DFT results

* Rb2YBiS4 [P2/m]: r²SCAN avg. NN distance at the Rb site (6 neighbors) 3.328 angstrom